DFT results

Formula, Space group, Theory, Volume [Å³ per atom]
Ag6CdBr8, No. 225, r²SCAN+rVV10, 25.0
Mg26GeSe27, Fm-3m, r²SCANh, 20.5
Ca5Al2Sb6, No. 55, r²SCAN+rVV10, 28.9
Ga2AlN3, No. 36, DFT (r2SCAN), 11.0